Simulation summary

According to r2SCAN meta-GGA, an interstitial cobalt atom (Co(i)) in HfZrO4 (space group #65) (remark: this charge state isn't settled) has a Bader charge of the Co atom (defect charge +2) of 1.27 e.